Calculations on Ni on the Hg site (NiHg) in stannite-type Cu2HgSnTe4 (site fraction 1/4) with DFT (PBEsol) (remark: doubtful) yield a substitution energy of 0.41 eV. Calculations on Sr2Cu2In2Se3S3 (Cm) with PET-OMat-S (machine-learned potential) yield a bulk modulus of 44 GPa. Calculations on intermetallic MoRu2Ni2 (I4mm) with r²SCAN+rVV10 yield a volume of 12.6 Å³/atom. With HLE17, we obtain for the (001) surface of TlAt (Fm-3m) (7.0-Å-thick slab) (remark: doubtful: the k-points may have missed a band edge, or a crossing of bands) an electron affinity of 3.09 eV. Calculations on the nickel silicide Ni2Si (P4/nmm) with MS1 yield a density of states within about 0.2 eV of the Fermi level of 0.225 states/eV per atom. With r2SCAN meta-GGA, we obtain for a thin film exposing the (110) face of intermetallic Ta2WCu (approximately 9 Å thick, with Rh on the outermost Cu sites) a density of states within about 0.2 eV of the Fermi level of 0.785 states/eV per atom. With r²SCAN+D4, we obtain for a neutral H vacancy (VH) (4-fold site) in cesium sodium hydride CsNa2H3 (Immm) (supercell size: 30 atoms, reference: pure elements) a formation energy of 1.15 eV. Calculations on intermetallic Ba2RhPdGa (P4/nmm) with r²SCAN+SOC yield a density of states within about 0.4 eV of the Fermi level of 0.421 states/eV per atom. Calculations on the (100) surface of Gd2BiO2 (I4/mmm) (7.7 Å film) with r2SCAN meta-GGA yield a largest spin moment on one atom of 6.916 μB. Calculations on In8Al4P6Sb3As3 (Cm) with r2SCAN meta-GGA yield a formation energy of -0.37 eV/atom. Calculations on N substituting for As (next to 4 In) in In3Ga2As2Sb3 (C2) (1 in 6) with r2SCAN meta-GGA yield a lattice constant a of 6.114 Å, a lattice constant b of 30.82 Å, a lattice constant c of 4.320 Å, a mean distance from the doped site to its 4 nearest neighbours of 2.242 Å and a change in volume per atom of -3.853 %. With HISS, we obtain for the vanadium phosphide V3P (Pm-3n) a density of states within about 0.4 eV of the Fermi level of 0.302 states/eV per atom. With MACE-MPA-0 (machine-learned potential), we obtain for the magnesium beryllium zinc telluride MgBeZn2Te4 (P3m1) a formation energy of -0.52 eV/atom. Calculations on the (100) surface of strontium tin antimonide Sr2SnSb2 (P4/mbm) (8.2-Å-thick slab) with HSEsol+SOC (remark: doubtful: it includes the strain energy of another functional's geometry) yield a surface energy of 0.52 J/m2. Calculations on InAlPAs (P222_1) with HSE06 hybrid DFT yield an elastic Debye temperature of 349.1 K. With HSE06 hybrid DFT, we obtain for the (11-20) surface of Hf2CBi (P6_3/mmc) (8.5-Å-thick slab) a calculated band gap of 0.00 eV.